Computed values

With DFT (r2SCAN), we obtain for the Fe_Ru defect in RuB (Immm, orthorhombic) (25% Fe doping) a density of states within about 0.4 eV of the Fermi level of 0.374 states/eV per atom.